Crystal  Symmetry  System  Theory  Length of the most stretched Ga–O bond at 8.8% compressive strain [Å]  Length of the most stretched Ga–O bond at 10% compressive strain [Å]  Length of the most stretched Ga–O bond at 12% compressive strain [Å]
monoclinic Ga2O3  C2/m  β-gallia structure, lattice parameters b < c < a, monoclinic angle 104°, compressed in the [100] direction with transverse and shear stresses relaxed  r2SCAN meta-GGA  2.012  2.032  2.072